Mo(C6H6)(CO)3* dissociation to Mo(C6H6)(CO)2* + CO* on CO-precovered Mo(110) (9.1 CO nm⁻²), 1.75 nm² surface supercell / harmonic transition-state theory on r2SCAN+rVV10//rev-vdW-DF2 (remark: the same calculation in rev-vdW-DF2 missed its lab check on clean surfaces' barriers; the barrier may be too high, as the path starts above the reactants' lowest state; may be too fast, as any rise to the separated fragments isn't counted) / log10(k_f/s⁻¹) at 200 °C -5.6 / log10(k_f/s⁻¹) at 300 °C -2.2 / log10(k_f/s⁻¹) at 400 °C 0.2